| Formula | System | Functional | Remark | Result |
|---|---|---|---|---|
| amorphous SiO2 bearing 4.1 OH groups per square nanometer | surface O atom (bonded to H and Si, and to Hf of the adsorbate; 0.3 Å below the adsorbate-free surface's top heavy atom) beside the adsorbed product of the step (O)2HfCl2* + H2O → (O)2HfCl(OH)* + HCl (earlier: HfCl4 binds at O-H and loses Cl as HCl, then the grafted group loses Cl as HCl to another O-H), surface concentration Γ = 0.69 nm⁻² | r2SCAN on r2SCAN+rVV10 geometries | one small patch, and a learned potential made the glass; the surface is metastable, as it has a lower form; the product may have lower forms | ground-state Bader charge of O -1.51 e; final-state Bader charge of O, including the core-hole charge -0.90 e |
| alpha-Al2O3 | V_Al defect, charge -3, atom: O with 3 Al at 1.76 to 1.85 Å, 2.1 Å from the defect | DFT (r2SCAN) | - | ground-state Bader charge of O -1.65 e; Bader charge difference Δq of O (defective minus pristine crystal) 0.02 e |